First-principles data

SrPd2Sb [Pnma] / r2SCAN+SOC (remark: doubtful: it includes the strain energy of another functional's geometry) / formation energy -0.84 eV/atom
monoclinic indium vanadate [C2/m] / LDA (remark: doubtful: it includes the strain energy of another functional's geometry) / formation energy -2.31 eV/atom
Co3CuAl3 [R3m] / r2SCAN (remark: doubtful: it includes the strain energy of another functional's geometry) / formation energy -0.05 eV/atom
RbBaBr3 [Pmmn] / r2SCAN / formation energy -2.40 eV/atom
InGaAl4P2As4 [C2/m] / PBEsol / formation energy -0.19 eV/atom
La2Cu6Al [P-3m1] / PBEsol / formation energy -0.15 eV/atom
Mg8 Pt6 Sc1 [R$\bar{3}$] / rVV10 (remark: doubtful: it includes the strain energy of another functional's geometry) / formation energy -0.77 eV/atom
Mg1 Pd4 Sb3 Sr2 [P$\bar{4}$m2] / PBEsol / formation energy -0.81 eV/atom
S4 Sn1 W1 [Cm] / r2SCAN (remark: doubtful: it includes the strain energy of another functional's geometry) / formation energy -0.37 eV/atom
Sn5GeSe6 [C2/m] / MACE-MPA-0 (machine-learned potential) / formation energy -0.39 eV/atom
Ba2 Co1 Mn2 Ni1 P4 [C222] / r2SCAN / formation energy -0.85 eV/atom
F2 O6 P2 Sn1 [P$\bar{3}$] / r2SCAN (remark: doubtful: it includes the strain energy of another functional's geometry) / formation energy -2.43 eV/atom